DFT results

* (101) surface of α-cristobalite SiO$_{2}$ with a single-silanol density of 4.9 nm⁻², B atom (in a molecule with no bond to the surface; bonded to 3 O) of intact adsorbed B(OEt)3, areal coverage of 0.61 per square nanometer: HSE06 ΔSCF on r²SCAN+rVV10 geometries (remark: its lab check passed, but had no case like this) B 1s core ionization energy (relative to the vacuum level of the surface with no adsorbate, calibrated using one experimental peak) 198.49 eV